Computed values

| Compound | Symmetry | Case | Method | Remark | Result |
|---|---|---|---|---|---|
| (10-10) surface of AlN with one NH2 group bonded to each outermost aluminum and one hydrogen atom to each outermost nitrogen | - | band of the N-H stretch of NH bonded to Al and Hf (one mode per cell) at the reacting site after the step N-H* + Hf(NMe2)4 → N-Hf(NMe2)3* + HNMe2, slab model with a cell area of 0.9 nm² | DFT (PBEsol) | not checked against measurements; the product may have lower forms; rough, from few k-points | sum of the two in-plane components of the infrared intensity per cell 6.6 km/mol |
| ZB InP | - | point defect Cu_In, q = -2, defect density 1×10²⁰ cm⁻³, without phonon-carrier scattering | HSE06 (partly with r²SCAN force constants) + T-matrix and Boltzmann transport | the same calculation in r2SCAN missed its lab check on dopants that give free carriers; the change in the bonds probably reaches beyond the atoms calculated | lattice thermal conductivity at 300 K with defect scattering from the mass difference only 48.9 W m-1 K-1 |
| antiparallel-stacked heterobilayer of HfS2 atop H-phase MoTe2 with the stacking sequence AbA AcB | - | stacking listed bottom to top, anions in uppercase, layers strained to a common in-plane lattice constant | optB86b-vdW | not checked against measurements; rough, as the gap is nearly or fully closed; sensitive to the choice of valence shells | energy relative to AbA BaC stacking 66.87 meV per unit cell; interlayer distance between facing atomic planes 3.769 Å |
| amorphous InGaZnO4 of low density (5.53 g/cm³) | - | nearest metal to an H on metal at an O vacancy holding two H (charge 0) | HSE06 on r²SCAN geometries | such values missed their lab check, which had only other elements; a learned potential made the glass; some sites aren't minima in HSE06 | mean absolute nuclear quadrupole coupling constant C_Q of indium-115 across 6 sites where that atom is indium 406 MHz; smallest absolute ¹¹⁵In quadrupole coupling constant C_Q among 6 sites where the atom is In 111 MHz; maximum magnitude of the ¹¹⁵In quadrupolar coupling constant C_Q over 6 In sites 641 MHz; variability (1 SD) in the magnitude of the ¹¹⁵In QCC (C_Q) across 6 In-occupied sites 217 MHz |
| substrate-free HfO2 film 6 cation layers thick, cut parallel to the (001) plane of the monoclinic P21/c crystal | - | with 2 adsorbed HCl per face in a 26 Å² surface unit cell | r²SCAN+rVV10 | not checked against measurements | mean cation–anion bond length in cation layer 1 (numbered from the surface, average of the two faces) 2.182 Å; mean cation–anion bond length in cation layer 2 (numbered from the surface, average of the two faces) 2.122 Å; mean cation–anion bond length in cation layer 3 (numbered from the surface, average of the two faces) 2.124 Å |
| CH3F adsorbed on Al/Rh-terminated RhAl(110) | - | - | detailed balance with unit sticking on optB88-vdW//rev-vdW-DF2 | the same calculation in rev-vdW-DF2 missed its lab check on binding energies | log₁₀ of the desorption rate coefficient in s⁻¹ at 200 °C 11.8; log₁₀ of the desorption rate coefficient in s⁻¹ at 300 °C 12.1; log₁₀ of the desorption rate coefficient in s⁻¹ at 400 °C 12.4 |
| pristine Cu(111) | - | (cyclopentadienyl)tris(dimethylamido)hafnium adsorbed on a full inhibitor layer of hexafluoroacetylacetone (enol) (bound by Hhfac → C5HO2F6* + ½ H2; 2.7 per nm²), less one molecule per cell,, 1.48 nm² periodic slab model | transition-state theory on r²SCAN+rVV10 | not checked against measurements; the inhibitors move aside, over an unknown barrier; with estimated vibrations | Arrhenius desorption activation energy of the intact molecule at 250 °C 1.13 eV; log10 of the prefactor of molecular desorption in s⁻¹ at 250 °C 19.1; log10 of the molecular desorption rate constant in s⁻¹ at 150 °C 5.6; log10 of the molecular desorption rate constant in s⁻¹ at 250 °C 8.2; log10 of the molecular desorption rate constant in s⁻¹ at 350 °C 10.0 |
| bare C54 TiSi2(001) surface | - | reaction H2 → H* + H*, 1.57 nm² periodic slab model | r²SCAN+rVV10 | the slab has a lower form | Bader charge of the reacting Ti atom at the transition state 1.35 e |
| dissociation step *Co(CO)3 → *Co(CO)2 + *CO on the (110) facet of CoSi2 terminated by both Co and Si | - | - | rev-vdW-DF2 | this method puts whole depositions too far uphill | reaction energy relative to isolated adsorbed species, without coadsorbate interactions -0.30 eV |
| polar orthorhombic ZrO2 (space group Pca2_1) with 6.25% of the cations replaced by La and 6.25% by Nb | - | single-domain (001) epitaxial film at 0% in-plane biaxial strain, single Zr28La2Nb2O64 SQS, 1 ∥ long axis, 3 ∥ polarization defined relative to the fluorite phase | r²SCAN+rVV10 | - | clamped-ion piezoelectric constant e33 0.66 C/m²; e33 − e33^(0), with e33^(0) the clamped-ion term -2.64 C/m²; elastic constant C33 without internal-strain relaxation 416 GPa |
| aqueous [PtCl3(OH)2(H2O)]⁻ | - | octahedral, singlet | ωB97M-V/SMD//B3LYP-D4 with no outer waters | a species may have a lower form | IAO charge on Pt 1.45 e; mean IAO charge of the coordinated chlorine atoms -0.54 e; mean IAO fragment charge per hydroxido ligand -0.51 e; IAO charge on the water ligand 0.19 e; intrinsic atomic orbital (IAO) charge of the most positive hydrogen 0.444 e |
| Ru | P63/mmc | under a constant hydrostatic pressure of 4 GPa, in shear on (0001) along [1-100], other stresses relaxed, stress and strain counted from the hydrostatic state | DFT (PBEsol) | - | true shear stress at a shear strain of 1.4% 2.98 GPa; true shear stress at a shear strain of 3.5% 7.35 GPa; true shear stress at a shear strain of 7% 13.9 GPa; true shear stress at a shear strain of 10.5% 18.2 GPa; true shear stress at a shear strain of 12.2% 19.2 GPa; true shear stress at a shear strain of 14% 18.9 GPa |
| amorphous Ga-Zn mixed oxide with a molar Ga-to-Zn ratio of 2:1 | - | O atom (bonded to 2 Ga and 1 Zn; 3.73 Å from the defect) at interstitial H (charge -1; as a hydroxyl; nearest metals Ga at 2.5 Å, Ga at 2.5 Å, Zn at 2.6 Å, Zn at 2.7 Å and Ga at 3.1 Å) | DFT (r2SCAN) | such values missed their lab check; a learned potential made the glass; metals trap two of the electrons, and in HSE06 such forms are almost never as stable as charge +1; includes a lasting rearrangement of the glass | NQCC C_Q for ¹⁷O 4.46 MHz; EFG tensor asymmetry 0.62 |
| solid Ta4Cl16F4 | - | molecular crystal, space group I-4, 1 formula unit per primitive cell | rev-vdW-DF2 | - | average tantalum–chlorine bond length 2.292 Å; average tantalum–fluorine bond length 2.092 Å; minimum intermolecular Cl–Cl distance 3.51 Å; shortest non-bonded Cl...F distance between molecules 4.36 Å; shortest non-bonded Ta...Cl distance between molecules 4.32 Å |
| isolated neutral Ga–Hg atom pair | - | unrestricted formalism, lowest electronic state obtained | scalar-relativistic r²SCAN | - | N↑ − N↓ at 0.8 Å separation 1; N↑ − N↓ at 0.9 Å separation 1; N↑ − N↓ at 1 Å separation 3; N↑ − N↓ at 1.1 Å separation 3; N↑ − N↓ at 1.2 Å separation 3; N↑ − N↓ at 1.3 Å separation 1 |
| c-Si | - | vanadium at a substitutional site, net charge: -1, number of unpaired electrons: 2 | DFT (PBEsol) | from a small supercell, whose images affect the defect strongly | isotropic on-site force constant of V 11.8 eV/Å² |
| the reaction SiClOC(CH3)(CHC(CH3)(O))* → SiOC(CH3)(CHC(CH3)(O))* + Cl* on Si-terminated MnP-type RhSi(011) (axes b < a < c) | - | - | rev-vdW-DF2 | not checked against measurements | reaction energy relative to isolated adsorbed species, without coadsorbate interactions 0.46 eV |
| alpha-Si3N4 | P31c | interstitial Pd, in the growth that favours it most, with chemical potentials relative to the elements of -0.28 eV for Pd | r²SCAN with HSE06 band edges | a lower state may be missing; an unsure finite-size correction; not checked against measurements | ΔEf(q = -4) with the Fermi energy at the VBM 25.80 eV |
| OSG network (SiCOH) of composition Si32C16O48H32 whose bridging units are 25% CH2 | - | one H2 molecule, min.-energy site, 1 cell, d(center–nearest atom) = 2.77 Å in pristine glass, min. contact d(H···H) = 2.72 Å | rev-vdW-DF2 on r²SCAN+rVV10 geometries | not checked against measurements; the glass is a bond-switching model | gas insertion energy E_ins (w.r.t. the free gas, negative for binding) -0.14 eV |
| γ-InSe | - | point defect Cu_i, under the most favourable growth conditions for the dopant, Δμ_Cu = 0 eV relative to the elemental phase | r²SCAN+rVV10 with HSE06 band edges | a lower state may be missing; not checked against measurements | ΔEf(q = +1) with the Fermi energy at the VBM 0.41 eV; ΔEf(q = -1) with the Fermi energy at the VBM 2.99 eV; defect formation energy at mid-gap 0.99 eV |
| dissociative ionization of gaseous SiOCl into SiCl + O⁺ + 2 e⁻ by electron impact | - | - | ωB97M-V//ωB97X-D3(BJ) | not checked against measurements | 0 K thermochemical limit for the reaction 19.33 eV |
| gas-phase dissociation Ni(MeCp) → Ni + MeCp | - | - | CCSD(T)//ωB97X-D3(BJ) | not checked against measurements | bond strength (BDE, 0 K) 3.17 eV |
| wurtzite AlN with Hf on 6.25% of the cation sites and compensating vacancies on 2.08% of the cation sites | - | (0001) film at +2% biaxial strain, one quasi-random Al44Hf3N48 cell, single domain | DFT (PBEsol) | not checked against measurements | 33 component of the piezoelectric stress tensor e 2.38 C/m²; 31 component of the piezoelectric stress tensor e -0.52 C/m²; 15 component of the piezoelectric stress tensor e -0.21 C/m²; substrate-clamped piezoelectric coefficient (e31,f) -1.59 C/m² |
| Si–Cl cleavage reaction of SiCl2(OH)-Cl with HF2⁻ in water | - | plus 3 explicit H2O, etchant conc. 1 M, proceeding associatively | ωB97M-V/SMD//B3LYP-D4 | this method missed its lab check | ΔG(separated reactants → reactant complex) at 25 °C 22.3 kJ mol⁻¹; activation free energy ΔG‡ from the isolated reactants to TS1 at 25 °C (H transfer with formation of the Si-F bond) 30.5 kJ mol⁻¹; Gibbs free energy of the intermediate (adduct) relative to the separated reactants at 25 °C -25.0 kJ mol⁻¹; Gibbs free energy change ΔG on going from the separated reactants to the second TS (Si–Cl scission) at 25 °C -15.2 kJ mol⁻¹; Gibbs free energy of the product complex relative to the separated reactants at 25 °C -76.5 kJ mol⁻¹ |
| isolated neutral Na–Os atom pair | - | lowest state found, referenced to the free atoms | scalar-relativistic ωB97M-V | not checked against measurements | interatomic potential at 0.6 Å 667.5 eV; interatomic potential at 0.7 Å 386.7 eV; interatomic potential at 0.8 Å 238.0 eV |
| gas-phase reaction Ga(OMe)3 + NH3 → Ga(NH2)(OMe)2 + MeOH | - | - | PBE0-D3(BJ) | - | modulus of the imaginary harmonic frequency of the transition structure 1116 1/cm; breaking N-H bond length in the transition state 1.332 Å; breaking Ga-O bond length in the transition state 1.987 Å; d(O-H) of the forming bond in the transition state 1.192 Å; d(Ga-N) of the forming bond in the transition state 1.951 Å |
| O vacancy near the amorphous Al2O3/amorphous SiO2 interface | - | 1.7 Å deep in the a-SiO2 layer measured from interface 1, bonded to 2 Si | DFT (r2SCAN) | one site in one model; a metastable level in HSE06; not converged with the cell's size; the same calculation in HSE06 missed its lab check | defect level (+2/+1) above EV of a-Al2O3 2.09 eV |
| Ta2N | P-31m | interstitial H diffusion, over-barrier hopping only, along the fastest axis, (001) in-plane | r²SCAN + harmonic transition-state theory | not checked against measurements; reaching this path from the most stable site may cost more | log₁₀ D (D in m²/s) at 100 °C -13.5; log₁₀ D (D in m²/s) at 400 °C -10.3; log₁₀ D (D in m²/s) at 800 °C -9.0; effective activation energy of diffusivity, −kB d(ln D)/d(1/T), at 400 °C 0.50 eV; log10 of the diffusion pre-exponential factor D0 (m²/s) at 400 °C -6.6 |
| the fourth transition state in the aqueous cleavage of the Si-O bond of SiF3-OSi(OH)3 (a cluster model of SiO2) by HO2⁻ (keeping its O-O bond) | - | 3 further explicit waters, etchant at 1 mol/L, associative path; at this point: 2 H transfers | B3LYP-D4/C-PCM | - | Si–O_LG distance (LG: leaving group) 1.794 Å; magnitude of the imaginary frequency ν‡ 565 1/cm |
| the reaction HCO* → CO* + H* on Rh(111) precovered with 6.0 CO per nm² | - | 1.01 nm² cell | r²SCAN+rVV10//rev-vdW-DF2 | not checked against measurements; the slab's lower magnetic state isn't used | reaction energy relative to isolated adsorbed species, without coadsorbate interactions -0.93 eV |
| gaseous CuH(hfac) | - | name: (hexafluoroacetylacetonato)hydridocopper | ωB97M-V//ωB97X-D3(BJ) | not checked against measurements | ionisation energy (vertical) 10.05 eV; adiabatic ionisation energy to the rearranged cation 7.16 eV |
| substitutional N at the O site in a-InGaZnO with In:Ga:Zn = 5:1:3 | - | O site originally coordinated by two Zn at 1.91 and 1.98 Å and two In at 2.16 and 2.23 Å | HSE06 (relaxed in HSE06) | a learned potential made the glass; not checked against measurements, and a related check on crystals missed; one site in one model | donor level (0/+) below Ec 0.57 eV; acceptor level (−/0) below Ec 1.20 eV; transition level (−/+) above Ev 1.23 eV; donor level (0/+) above Ev 1.55 eV; acceptor level (−/0) above Ev 0.91 eV |